Computed values

BaAuGe (P213, cubic), Al substituting for Ge, 1 of 8 replaced by DFT (PBEsol) -> density of states within about 0.4 eV of the Fermi energy 0.483 states/eV per atom
Hf2VS4Te2, Cl substituting for S (next to 1 Hf and 2 V) in a sheet, 1 of 12 replaced by DFT (r2SCAN) (remark: doubtful) -> total spin moment per cell 5.484 μ_B
CdIrAlSn (Cmc21, orthorhombic) by vdW-DF-C09 -> density of states within about 0.4 eV of the Fermi energy 0.332 states/eV per atom
Si7C (Cm) by MS-B86bl -> density of states within about 0.4 eV of the Fermi energy 0.060 states/eV per atom
Y2Pt6Si(0001) slab (R-3m, rhombohedral), 5.8 Å thick film by mBEEF (remark: doubtful: it includes the strain energy of another functional's geometry) -> surface energy σ 0.9 J/m2
Mg2TiAu3 (P4/mmm), (110) surface, 8.9 Å film by DFT (r2SCAN) -> surface energy σ 1.1 J/m2
Ba3NbTi2O9 (P-3m1, trigonal), neutral O vacancy (next to 1 Nb and 1 Ti), 30 atoms/cell by DFT-LDA -> density of states within about 0.4 eV of the Fermi energy 0.310 states/eV per atom
RuRhCo (I4mm, tetragonal) by PBEsol+DMFT -> largest paramagnetic-state d-shell local moment at long times 0.473 μ_B, largest equal-time local magnetic moment of any d shell 1.602 μ_B, quasiparticle mass enhancement 1.533
Ta2NbRu (Fm-3m, cubic) by hybrid DFT (HSE06) -> theoretical Eg 0.0 eV
KNa2PO3S (Cm), neutral Na-on-K antisite, 32-atom cell by hybrid DFT (HSE06) -> theoretical max. energy gap near EF 5.163 eV, theoretical occupied-unoccupied gap 5.163 eV
CuMoO4 (copper molybdate) (Cmcm, orthorhombic), (110) slab, 14.4 Å thick film by HISS -> largest on-site spin moment 0.957 μ_B
SnHgS2(11-20) slab (P-3m1, trigonal), 10.9 Å thick film by hybrid DFT (HSE06) (remark: doubtful) -> electron work function 4.4 eV
Sc2S3 (scandium(III) sulfide) (C2/c, monoclinic), (010) slab, 5.4 Å thick film by hybrid DFT (HSE06) -> valence band maximum below the vacuum level 6.2 eV
Cd3S2Te (Imm2) by hybrid DFT (HSE06) -> formation energy per atom -0.7 eV per atom
Pd6SnTe2 (Cm), Ga substituting for Sn, 1 in 4 by rev-vdW-DF2 -> density of states within about 0.4 eV of the Fermi energy 0.443 states/eV per atom
Co4PtNi (P6/mmm, hexagonal) by EAM (force field) -> volume per atom 11 Å^3/atom
NpOs2Si2 (I4/mmm), (100) surface, 4.1 Å film by PBEsol+SOC -> electron work function 4.5 eV
Cd10SSe5Te4 (P1, triclinic), neutral Cu interstitial defect, 40 atoms/cell by hybrid DFT (HSE06) -> theoretical max. energy gap near EF 0.919 eV, theoretical occupied-unoccupied gap 0.000 eV
Nb2FeB2 (P4/mbm, tetragonal), neutral Nb vacancy, 30-atom simulation cell, with respect to the elemental phases by hybrid DFT (HSE06) (remark: doubtful: it includes the strain energy of another functional's geometry) -> E_form 5.5 eV
Sr2PdZn (R3m, rhombohedral), neutral Zn interstitial, 28-atom simulation cell, with respect to the elemental phases by hybrid DFT (HSE06) (remark: doubtful: it includes the strain energy of another functional's geometry) -> E_form 0.2 eV
Sn4GeTe5 (R-3m), (11-20) surface, 8.8 Å film by HISS -> valence band maximum below the vacuum level 4.7 eV
C15 TiCr2, Mn substituting for Ti, 1 of 8 replaced by DFT (r2SCAN) -> substitution energy 1.1 eV
Pd6CuAs (I4/mmm, tetragonal) by PET-MAD-S 1.6 (machine-learned potential) (remark: without LO-TO splitting) -> highest optical phonon frequency at Γ 225 cm^-1
Nb3CN2 (Immm, orthorhombic) by PET-OMat-S (machine-learned potential) -> lowest optical-branch frequency at the BZ center (negative for an imaginary mode) 128.0 cm^-1
RbKPt2O4(010) slab (Amm2, orthorhombic), 7.1 Å thick film by DFT (r2SCAN) -> electron work function 3.8 eV
Ag5Hg4P8Cl5 (C2/m, monoclinic), neutral Cu interstitial defect, 44-atom simulation cell, with respect to the elemental phases by DFT (r2SCAN) -> E_form 1.0 eV
Co2AlSi2 (P-3m1) by DFT (r2SCAN) -> unit-cell parameter a 3.894 Å, c-axis lattice parameter 4.582 Å
Ba2SrIn3Sn3H3 (R3, rhombohedral) by PET-OMAD-S (machine-learned potential) -> Voigt–Reuss–Hill shear modulus 21.80 GPa, isotropic Young's modulus in the Voigt–Reuss–Hill (VRH) scheme 54.57 GPa, maximum phonon frequency at Γ (simulation cell) 1036 cm^-1, mixing enthalpy with respect to P3m1 BaInSnH and P3m1 SrInSnH 0.205 meV atom⁻¹, ν (Hill average) 0.252, polycrystalline longitudinal elastic wave velocity vl 3.337 km s⁻¹
Fe6GaGe (P4/mmm, tetragonal) by DFT (PBEsol) -> unit-cell parameter a 3.999 Å, c-axis lattice parameter 5.643 Å, density 8.784 g cm⁻³, average distance from each atom to its closest neighbor 2.442 Å, mean separation ⟨d⟩ between germanium and its 8 closest neighbors 2.436 Å
K4AuCuAs2 (C2/m, monoclinic) by hybrid DFT (HSE06) -> theoretical max. energy gap near EF 1.695 eV, theoretical occupied-unoccupied gap 1.695 eV
Sc6CoNiIn4 (I4/mmm, tetragonal) by DFT (PBEsol) -> density of states within about 0.4 eV of the Fermi energy 0.696 states/eV per atom, spin polarisation of the electronic states near the Fermi level 5.90 %, mixing enthalpy with respect to P4/mmm Sc3CoIn2 and P4/mmm Sc3NiIn2 0.328 meV atom⁻¹
Cu2ZnGeTe4 (I-42m), Ag substituting for Cu, 1 in 8 by rMS-RPBEl (remark: doubtful: it includes the strain energy of another functional's geometry) -> substitution energy 0.1 eV